Simulation summary

formula & symmetry & functional & ρ$_{calc}$ [g/cm³] & energy relative to competing phases [meV atom⁻¹] & cohesive energy per atom [eV per atom] & Fermi-level density of states [per eV per atom] \\
\hline
Ca2PtCu & Amm2 & r2SCAN meta-GGA & 6.09 & 19 & 4.05 & 0.33 \\